Within PBEsol, NaAgCl2 in P4/mmm (+2.4% biaxial strain in the (110) plane) is found to have an energy relative to the unstrained structure of 4.485 meV/atom and an avg. in-plane stress (+ = tension) of 1.464 GPa.